Cs2SnCl6 (cesium hexachlorostannate(IV)) (space group I4/mmm), P21/c symmetry prior to optimization
functional: PBEsol
formation energy from the elements: -1.62 eV/atom